Computed values

When the gas-phase reaction GeH3Cl → GeH3 + Cl is calculated with PBE0-D3(BJ), the d(Ge-Cl) to the leaving ligand in the reactant is 2.154 Å, the overall Wiberg-Mayer bond order between the leaving ligand and the rest of the complex is 0.89, the inverse compliance constant of the breaking bond is 247 N/m, the total Bader charge of the departing ligand in the reactant complex is -0.58 e and the De (frozen fragment geometries) is 408 kJ/mol.

We ran ωB97M(2)//PBE0-D3(BJ) on the gas-phase reaction SiHEt3 → SiHEt2 + Et and found that its bond dissociation enthalpy, ΔH_298 is 370.0 kJ/mol.